r²SCAN+rVV10 gives the (103) facet of AgMn4AsTe3 (#25) (remark: may be polar) an E_surf of 0.48 J/m^2.
r2SCAN meta-GGA gives the (201) facet of Na2MgPb (#129) an E_surf of 0.40 J/m^2.
r2SCAN meta-GGA predicts that the (11-2) facet of SrNdCrRuO6 (#4) has an E_surf of 1.48 J/m^2.
r2SCAN meta-GGA predicts that the (10-11) facet of Ba3CrS5 (#193) (remark: perhaps lowered by a distortion) has an E_surf of 0.51 J/m^2.
r²SCAN+rVV10 gives the (111) surface of BaTi2Te4 (P2/m) an E_surf of 0.37 J/m^2.
r2SCAN meta-GGA predicts that the (201) facet of Cd2(SeO3)(SeO4) (#8) has an E_surf of 0.35 J/m^2.
r²SCAN+rVV10 gives the (001) facet of Sb2TeS2O14 (#12) an E_surf of 0.13 J/m^2.
r2SCAN meta-GGA gives the (104) facet of cobalt monosilicide (CoSi) (#14) (no spin) an E_surf of 2.18 J/m^2.
r²SCAN+rVV10 gives the (001) facet of Mn4SnTe2 (#139) an E_surf of 0.15 J/m^2.
r2SCAN meta-GGA predicts that the (100) facet of NaWO3 (#221) has an E_surf of 1.21 J/m^2.
r2SCAN meta-GGA gives the (130) surface of Zr7N8 (Cmcm) an E_surf of 1.66 J/m^2.
GGA-PBEsol gives the (110) facet of Mn2C (#58) an E_surf of 2.55 J/m^2.
r2SCAN meta-GGA gives the (021) facet of V2NiCuSi2 (#31) an E_surf of 2.43 J/m^2.
r2SCAN meta-GGA gives the (103) facet of Al2SiO5 (#136) an E_surf of 0.86 J/m^2.
r²SCAN+U predicts that the (11-20) surface of La2CuAlO6 (R32) has an E_surf of 1.36 J/m^2.
r2SCAN meta-GGA gives the (01-12) facet of La2MoO6 (#148) (remark: perhaps lowered by a distortion) an E_surf of 0.20 J/m^2.
r2SCAN meta-GGA gives the (011) facet of GeSe2S (#33) an E_surf of 0.31 J/m^2.
r2SCAN meta-GGA predicts that the (331) facet of Sc6Rh8Ir8Ge7 (#225) has an E_surf of 1.87 J/m^2.
r²SCAN+rVV10 predicts that the (102) facet of Th4AuBi2As (#123) has an E_surf of 1.02 J/m^2.
r2SCAN meta-GGA predicts that the (111) facet of Sm2Nb2O7 (#227) has an E_surf of 0.88 J/m^2.
GGA-PBEsol gives the (071) facet of Ti3Nb2Fe3Ru2Sb5 (#44) an E_surf of 1.83 J/m^2.
r²SCAN+U gives the (10-10) facet of Fe3In2GaO9 (#193) an E_surf of 1.29 J/m^2.
r²SCAN+rVV10 gives the (100) facet of KTaMoO6 (#100) an E_surf of 0.89 J/m^2.
r2SCAN meta-GGA predicts that the (110) surface of MnFeCoSi (F-43m) has an E_surf of 2.23 J/m^2.